Calculated properties

Within r2SCAN+rVV10, C5H7CdCl2NO2 (P212121) is found to have an E_form of -0.46 eV atom⁻¹.
NiPt2Se4 (Fd-3m) was studied in r2SCAN, where its E_form equals -0.37 eV atom⁻¹.
Within r2SCAN+U+rVV10, (NH4)2MoCl6 (C2/m) is found to have an E_form of -0.83 eV atom⁻¹.
Cs4TlPb3F12 (Im-3m) was studied in r2SCAN, where its E_form equals -2.60 eV atom⁻¹.
Within r2SCAN, GdHg3 (P63/mmc) is found to have an E_form of -0.41 eV atom⁻¹.
RaB4S7 (Pmn21) was studied in r2SCAN, where its E_form equals -0.85 eV atom⁻¹.
Within r2SCAN+rVV10, K4HgAs2 (R-3m) is found to have an E_form of -0.55 eV atom⁻¹.
Within r2SCAN, BaSrAg2Zn2 (P-3m1) is found to have an E_form of -0.26 eV atom⁻¹.
Within r2SCAN+rVV10, Ta2Se9 (P-1) is found to have an E_form of -0.52 eV atom⁻¹.
Within r2SCAN+rVV10, Rb4MgAs2 (R-3m) is found to have an E_form of -0.52 eV atom⁻¹.
PdAu6Al2 (C2/m) was studied in r2SCAN, where its E_form equals -0.28 eV atom⁻¹.
GdAuGe (P63mc) was studied in r2SCAN, where its E_form equals -0.88 eV atom⁻¹.
Within r2SCAN+rVV10, Y8Sn3SbTe4 (R-3m) is found to have an E_form of -1.36 eV atom⁻¹.
Within r2SCAN, CuAg5Au2 (Pbam) is found to have an E_form of -0.02 eV atom⁻¹.
Within r2SCAN+rVV10, Sr2Ag3AuSb4 (P-4m2) is found to have an E_form of -0.49 eV atom⁻¹.
Zr2RhGa (P21/m) was studied in r2SCAN, where its E_form equals -0.73 eV atom⁻¹.